cubic Ni (nickel) (Fm3̄m, No. 225), free-standing wire, 0.46 nm across and running along [110],, 4 atoms per unit cell
functional: RPBE on rescaled PBEsol geometries
electronic density of states at the Fermi energy, N(EF): 1.91 states/(eV atom)

substitutionally Se-doped Σ5 (210)[001] symmetric tilt GB in fcc Cu, 30-site bicrystal (narrowest width 3.6 Å, GBs 12 Å apart) with one Se per 0.14 nm² of GB, stretched normal to the GB plane at 0 K with the lateral cell vectors frozen
functional: r²SCAN
remark: not checked against measurements
last normal stress before it first gives way: 6.1 GPa

Co (Fm-3m), free-standing 2.94 nm thick (100) film, 17 atomic layers
functional: GGA-PBEsol
remark: not checked against measurements
excess energy with respect to bulk at 0 K: 0.129 eV per atom
surface excess energy based on nominal area at 0 K: 2.94 J/m^2

a single Cu adatom on two layers of pseudomorphic Ag on Ru(0001)
functional: r²SCAN+rVV10
remark: the adatom is metastable, as it's lower once it enters or rearranges the surface; the added element's arrangement is assumed
ΔE for adatom–surface atom exchange: -0.706 eV

an extra Mg atom in borophosphosilicate glass with three B and two P to 14 Si, charge +2, mean over cells' lowest sites
functional: r²SCAN
remark: this method missed its lab check; the glass is a bond-switching model
nearest-neighbor distance of Mg: 1.91 Å

H–Si(110) (one Si–H bond per top-layer atom), surface Si atom (bonded to 3 Si, and to O and Ru of the adsorbate; 2.0 Å below the adsorbate-free surface's top heavy atom) beside reacted RuO4 (split into HO3Ru (with H from the slab, on Si) and O (on Si)), adsorbate coverage of 0.80 per nm²
functional: r²SCAN on r²SCAN+rVV10 geometries
remark: other products may be lower
atoms-in-molecules (AIM) charge on Si in the ground state: 1.01 e
Bader charge of Si with the core hole (hole charge included): 0.03 e

hydroxylated (101) face of α-cristobalite SiO₂ with 4.9 OH nm⁻² present as single silanols, band of the Ta-O stretch of OH bonded to Hf and Ta (one mode per cell) at the reacting site after the step Ta-O-H* + HfCl4 → Ta-O-HfCl3* + HCl (earlier: TaCl5 binds at O-H and loses Cl as HCl, then H2O replaces the grafted group's Cl with OH, releasing HCl (four times)), cell area 1.6 nm²
functional: GGA-PBEsol
remark: not checked against measurements; the product may have lower forms; rough, from few k-points
absolute IR intensity A per cell (E ∥ surface, both directions summed): 55 km/mol

O vacancy with added NH near the interface of amorphous SiO₂ on amorphous InGaZnO₄, in the amorphous InGaZnO₄, 3.3 Å away from interface 1
functional: HSE
remark: one site in one model; a metastable level; the passivant doesn't stay bonded at the defect; includes a wider rearrangement of the stack; an unsure charge correction; its depth differs with its charge; this method missed its lab check
thermodynamic charge-state transition energy (+6/+5) measured from the valence band top of amorphous InGaZnO₄: 1.55 eV
thermodynamic charge-state transition energy (+5/+4) measured from the valence band top of amorphous InGaZnO₄: 1.16 eV